At the LAK ΔSCF on r²SCAN geometries level, a Ga atom (with a share of the trapped electrons; neighbours O at 1.95, 1.96, 1.97 and 2.01 Å; nearest metal Ga at 2.50 Å; 1.85 Å from the defect) at an O vacancy (charge 0; the missing O was bonded to 4 Ga; nearest metals Ga at 1.9 Å, Ga at 1.9 Å, Ga at 2.4 Å, Ga at 2.8 Å and Ga at 3.1 Å) in a-InGaO (In:Ga = 1:5) (remark: not checked against measurements; a learned potential made the glass; includes a lasting rearrangement of the glass) shows a core-electron binding energy shift ΔCEBE of Ga 2p from the Ga mean in the defect-free film of -0.83 eV.